Calculated properties

formula; system; functional; remark; result
clean (111) surface of Al; "reaction Me* + H* → CH4 (ligand's removal by adsorbed hydrogen; following CH4 → Me* + H*), in-plane supercell area 1.10 nm²"; r2SCAN+rVV10; -; "ZPE correction to Ea -0.04 eV; zero-point energy correction to the reaction energy to the separated products 0.10 eV"
clean Co(0001) slab; etch step CH3Cl(g) → CH3 (on 3 Co) + Cl (on 3 Co) (CH3Cl breaking its C-Cl bond), 0.84 nm² slab cell; r2SCAN+rVV10; "the saddle covers only a later part of the step; the saddle may be that of another motion"; "ΔZPE from the path's initial state to the transition state 0.00 eV; ZPE(TS) − ZPE(separated reactants) -0.07 eV"
otherwise clean Si(001)-2×1, with its top layer of Ge; "reaction SiHCl* → SiH* + Cl* (decomposition of an adsorbed fragment; the group's Cl moves to a surface Ge atom that is two bonds from its site) bridging the two atoms of one dimer (Ge and Ge), 2.36 nm² cell"; r2SCAN+rVV10; other bonds change too; "zero-point vibrational energy correction to the activation barrier -0.03 eV; zero-point correction to the reaction energy -0.02 eV"
(0001) face of β-Si₃N₄ bearing 6.0 NH₂ and 6.0 NH per 100 Å²; "reaction B-N-H* + AlCl3 → B-N-AlCl2* + HCl (next cycle's ligand exchange; following N-H* + BCl3 → N-BCl2* + HCl and then N-BCl2* + NH3 → N-BCl(NH2)* + HCl and then N-BCl(NH2)* + NH3 → N-B(NH2)2* + HCl; the grafted B is bonded to one NH of the surface), A_cell = 1.50 nm²"; r2SCAN+rVV10; -; "vibrational zero-point contribution to the energy barrier from the adsorbed state -0.15 eV; ΔZPE‡ relative to the separated reactants -0.07 eV; zero-point vibrational energy (ZPVE) correction to the adsorption energy prior to reaction 0.07 eV; ZPE correction to the reaction energy from separated reactants to separated products -0.11 eV"
H-covered Ge(110) surface, apart from the reacting sites; reaction AlCl3(g) → AlCl2* + Cl* (dissociative adsorption) at two bonded surface atoms (bare Ge and bare Ge), in-plane supercell area 1.36 nm²; r2SCAN+rVV10; -; "ZPE shift of the forward reaction barrier, from the adsorbed state -0.01 eV; zero-point correction to ETS, with the separated reactants as the zero of energy 0.03 eV; ZPE contribution to the adsorption energy of the precursor state before reaction 0.04 eV; zero-point correction to ΔE_rxn, from the separated reactants to the product 0.03 eV"
α-cristobalite SiO2(101) with 4.9 single silanols per nm²; "reaction O-GaMe2* + Me2NNH2 → O-GaMe(NHNMe2)* + CH4 (co-reactant's ligand exchange; following O-H* + GaMe3 → O-GaMe2* + CH4; the grafted Ga is bonded to one O and one OH of the surface), 1.63 nm² cell"; r2SCAN+rVV10; -; "vibrational zero-point contribution to the energy barrier from the adsorbed state -0.13 eV; ΔZPE‡ relative to the separated reactants -0.09 eV; ZPE correction to the reaction energy from separated reactants to separated products -0.07 eV"
clean GaSb(110); "reaction Bi(CH3)3(g) → Bi(CH3)2* + CH3* (dissociative adsorption; Bi(CH3)2 goes to the Sb atom and CH3 to the Ga atom) at two bonded surface atoms (bare Ga and bare Sb), 1.58 nm² cell"; r2SCAN+rVV10; -; "ZPE shift of the forward reaction barrier, from the adsorbed state -0.05 eV; zero-point correction to ETS, with the separated reactants as the zero of energy -0.01 eV; ZPE contribution to the adsorption energy of the precursor state before reaction 0.04 eV; zero-point correction to ΔE_rxn, from the separated reactants to the product 0.02 eV"
clean Si0.5Ge0.5(001)-2×1, strained to the lattice of Si (−2.0%); reaction N (adatom) + Si (top layer) → N (top layer) + Si (adatom) (an adatom's exchange into the top layer), 2.36 nm² cell; r2SCAN+rVV10; "a bare dimer is flat rather than buckled in some state; one random arrangement of the alloy"; "zero-point vibrational energy correction to Ea, relative to an intermediate -0.05 eV; difference in zero-point energy between products and reactants (products minus reactants) -0.03 eV"